SrInClBr2 in P21/m
functional: r2SCAN+SOC
energy of formation: -1.93 eV/atom